the H-doped (10-13)[1-210] symmetric tilt grain boundary in hcp Ru (1.5 solute atoms per nm²) was studied in PBEsol (remark: the same calculation in r2SCAN missed its lab check), where its most negative segregation energy among the sites, from the most stable site in bulk Ru (negative = attractive) equals -0.26 eV.